Computed values

| crystal | symmetry | method | volume [Å³/atom] |
|---|---|---|---|
| HfTiZr₂ | Cmmm | PBEsol | 20.7 |
| HgMg₄Te₅ | R3m | PBEsol | 33.6 |